Simulation summary

## Cu3Ag in P4/mmm, (110) face, film thickness 3.8 Å
EAM (force field) results
surface energy per unit area: 1.21 J/m2

## RhLaNP in P4/nmm, (100) face, film thickness 3.9 Å
hybrid DFT (HSE06) results
remark: doubtful: it includes the strain energy of another functional's geometry
surface energy per unit area: 1.23 J/m2

## Cu4HfZrSe6 in Pm
mBEEF results
remark: doubtful
hole effective mass m_h* harmonically averaged over directions: 0.793 m_e

## Sn4Ag11Ni in Pmm2, Bi_Sn (site 1 of 4), sublattice concentration 1/8
DFT (r2SCAN) results
substitution energy E_sub: 0.24 eV

## Ni2PtCoFe2 in P4mm
hybrid DFT (HSE06) results
calculated electronic band gap: 0.00 eV

## ordered SnHf0.25Zr0.75S3 in Pm
DFT (r2SCAN) results
V/N: 24.8 Å³ per atom

## Ga3PAs2 in Cc, (010) face, film thickness 11.8 Å
hybrid DFT (HSE06) results
calculated E_g^dir: 2.059 eV

## Al3In4Sb7 in Cm
hybrid DFT (HSE06) results
calculated largest spacing between adjacent energy levels near the Fermi level: 0.904 eV
calculated HOMO-LUMO gap: 0.904 eV

## PtNiCu2 in I4/mmm, Co substituting for Ni, 1 in 8
hybrid DFT (HSE06) results
average DOS within approximately ±0.4 eV of the Fermi level: 0.256 states/eV per atom
maximum local spin moment: 2.631 μ_B

## Bi3Yb4 in I-43d, Vac_Yb^{0}, 28-atom supercell
hybrid DFT (HSE06) results
average DOS within approximately ±0.4 eV of the Fermi level: 0.696 states/eV per atom

## Ni2YMgSi2 in P-3m1, (10-10) face, film thickness 7.0 Å
vdW-DF-cx results
calculated electronic band gap: 0.00 eV

## BaSrGeS4 in P21/m
DFT (r2SCAN) results
E_form: -1.70 eV/atom

## AlZr2Si2 in C2/c, (010) face, film thickness 7.8 Å
DFT (r2SCAN) results
surface energy per unit area: 1.73 J/m2

## BaSr5O6 in C2/m, (010) surface, 11.0 Å film
SG4 results
conduction band minimum below the vacuum level: 1.15 eV

## Sn6CuLa2 in Amm2, (010) face, film thickness 6.7 Å
DFT (r2SCAN) results
remark: doubtful
average DOS within approximately ±0.2 eV of the Fermi level: 0.477 states/eV per atom

## Al6Rh2Co3Pt in Amm2
DFT (PBEsol) results
calculated electronic band gap: 0.00 eV

## Sc4MgCaO8 in R3m, Vac_Sc^{0} (6-fold site), 28-atom cell, chemical potentials of the pure elements
r²SCAN+D3(BJ) results
E_form: 13.48 eV

## ordered Rb0.5K0.5CdAs in P-3m1
hybrid DFT (HSE06) results
calculated largest spacing between adjacent energy levels near the Fermi level: 0.477 eV
calculated HOMO-LUMO gap: 0.477 eV

## In4AlAs5 in I-4, (100) surface, 9.5 Å film
DFT (PBEsol) results
surface energy per unit area: 0.79 J/m2

## α-PbO2-type GeO2, Na_Ge, sublattice concentration 1/16
DFT (r2SCAN) results
a: 4.321 Å
b: 5.423 Å
c: 4.806 Å
average of the 6 shortest interatomic distances from the doping site: 2.102 Å
per-atom volume change ΔV/V_0: 2.823 %

## Hf3P in Cmcm, Vac_Hf^{0} (10-fold site), 24-atom supercell, Hf-rich conditions
DFT (r2SCAN) results
E_form: 3.01 eV

## Zn2SrF6 in P-31m, Vac_F^{0}, 27-atom supercell
mBEEF results
total spin magnetic moment of the cell: 1 μ_B
maximum local spin moment: 0.147 μ_B

## HgPF6Br, 2D form
SG4 results
remark: doubtful
conduction band minimum below the vacuum level: 7.29 eV

## In3As2Sb in Cmc2_1, (110) face, film thickness 13.0 Å
DFT (LDA) results
ionization energy: 5.01 eV